## RhAl in Pm-3m, V migration by the vacancy mechanism, on Al's site, paired with a vacancy of Al
r²SCAN results
Bader charge of V (at the transition state): 1.16 e
magnetic moment of V (at the transition state): 1.86 μB
relaxation volume (at the transition state): 2.7 Å³
shortest V-Rh distance (at the transition state): 2.35 Å

## V substituting for Ta in amorphous Ta40W35Si25, mean over sites
r²SCAN results
remark: a learned potential made the glass
Bader charge of V: 0.80 e
Bader volume of V: 11.0 Å³
magnetic moment of V: 0 μB
distance from V to its nearest atom: 2.44 Å

## hexagonal Ti2AlC in P6_3/mmc, #194, vanadium at the Al position
r²SCAN results
Bader charge of V: -0.33 e
magnetic moment of V: 2.37 μB
relaxation volume: -0.7 Å³
shortest V-Ti distance: 2.88 Å
shortest V-Al distance: 3.02 Å

## tetragonal tungsten disilicide in I4/mmm, #139, vacancy-assisted vanadium migration, on W's site, paired with a vacancy of W
r²SCAN results
Bader charge of V (in the lowest state): 0.85 e
magnetic moment of V (in the lowest state): 0 μB
relaxation volume (in the lowest state): -5.2 Å³
shortest V-Si distance (in the lowest state): 2.55 Å
shortest V-W distance (in the lowest state): 3.21 Å